4H-SiC, hydrogen–carbon complex (H(i)–C(i)), μ_tot(q = +1) = 0 μB, μ_tot(q = 0) = 1 μB | HISS | mass-weighted displacement ΔQ between the charge states (+1/0) 0.71 amu^½ Å | largest displacement of an atom between the charge states (+1/0) 0.07 Å
Si, tin–selenium complex (Sn(Si)–Se(Si)), μ_tot(q = +1) = 1 μB, μ_tot(q = 0) = 0 μB | HISS | mass-weighted displacement ΔQ between the charge states (+1/0) 0.35 amu^½ Å | largest displacement of an atom between the charge states (+1/0) 0.02 Å
alpha-Al2O3 (R-3c, No. 167), interstitial molybdenum (Mo(i)), μ_tot(q = +3) = 3 μB, μ_tot(q = +2) = 2 μB | DD-r²SCAN (remark: the same atoms are lower as another defect) | mass-weighted displacement ΔQ between the charge states (+3/+2) 1.58 amu^½ Å | largest displacement of an atom between the charge states (+3/+2) 0.12 Å